Calculated properties

Crystal, Space group, Case, Functional, Remark, Result
ScZrRuPt, F-43m, -, PBEsol, without LO-TO splitting, maximum zone-center phonon frequency (no LO-TO splitting) 246 cm⁻¹
Al2InP3, P3m1, at 3 GPa, r²SCAN, -, relative change in volume ΔV/V0 -3.332 %
Au4LaSr, Cmmm, -, HSE06, -, atomic volume 25.5 Å3/atom
Mo5Ti, C2/m, -, HISS, -, calculated bandgap energy 0.00 eV